Simulation summary

[revTPSS] Ti5In (space group Amm2): density of states within about 0.4 eV of the Fermi level = 1.288 states/eV per atom
[r²SCAN+rVV10] PtAu5Ag4 (space group P4/mmm, #123), silver-site nickel (site 1 of 2), site fraction 1/16: density of states within about 0.4 eV of the Fermi level = 0.392 states/eV per atom
[MACE-MPA-0 (machine-learned potential)] Sr2SnO2S2 (space group C2/m, #12), (010) facet, 7.6 Å thick film: surface energy = 0.64 J/m²
[MVS] K2NaIrH6 (space group Fm-3m, #225), (110) facet, 8.5 Å thick film: ionization potential = 4.60 eV
[r²SCAN] Mg2Si3O8 (space group C2/m, #12), (110) facet, 4.7 Å thick film: electron affinity = 3.21 eV
[r²SCAN] ScPbIO6 (space group P312, #149), neutral copper interstitial, 27 atoms per supercell: largest shift of a host atom = 0.540 Å
[HSE06] titanite-type CaGe2O5 (space group C2/c, #15), oxygen-site phosphorus (site 1 of 3), site fraction 1/20: lattice constant a = 6.651 Å, lattice constant b = 8.932 Å, lattice constant c = 7.184 Å, mean distance from the doped site to its 2 nearest neighbours = 2.247 Å, change in volume per atom = 5.681 %
[PET-OMat-S (machine-learned potential)] Co7Al (space group Fm-3m), Rh substituting for Co (next to 12 Co), 1 in 28: substitution energy = 0.03 eV
[r²SCAN+D3(BJ)] CdSn5O6 (space group Pm, #6), 2D sheet, number of layers: 2: cleavage energy = 0.64 J/m²
[r²SCAN] double perovskite Ba2YSbO6 (space group Fm-3m, #225), antimony-site tin, site fraction 1/4: lattice constant a = 8.463 Å, mean distance from the doped site to its 6 nearest neighbours = 2.052 Å, change in volume per atom = 1.051 %
[WC] MgHgGa2Al2S6Se2 (space group P1, #1) (remark: doubtful: it includes the strain energy of another functional's geometry): formation energy = -0.89 eV per atom
[PET-OMat-S (machine-learned potential)] RuIr4Co3 (space group P4/mmm, #123), (110) facet, 9.3 Å thick film: surface energy = 2.79 J/m²